DFT results

Within r2SCAN+rVV10 with HSE06 band edges, P63/mmc Zr3Al3C5(0001) on Cmc21 Ge2ON2(100) (remark: this method failed a lab check: a barrier's change between two metals on one substrate) is found to have an n-type Schottky barrier height of 2.11 eV and a p-type Schottky barrier height of 2.35 eV.